First-principles data

According to LDA, Na2AuCl in Fm-3m has an energy of formation of -0.8 eV/atom.
At the PBEsol level, Mo2AuC in P63/mmc shows a phonon-limited resistivity at 300 K of 38 μΩ cm.